crystal, symmetry, system, method, remark, minimum stable charge q_min [e]
cuprite (cuprous oxide), -, Ru interstitial (Ru_i), r²SCAN with HSE06 band edges, a lower state may be missing; a further charge may be stable, -1
rhombohedral aluminum fluoride, -, substitutional Sb on the Al site (SbAl), HSE06, a charge may not be stable; a further charge may be stable, -3
α-arsenic telluride, C2/m, "substitutional Sn on the Te site (SnTe), Wyckoff letter i, multiplicity 4, bonded to 3 As, mean bond length 2.80 Å", HSE06, a further charge may be stable; a charge may not be stable; this method missed its lab check, -2
o-hafnium oxide, Pca21, substitutional B on the Hf site (BHf), r²SCAN with HSE06 band edges, this method missed its lab check, -1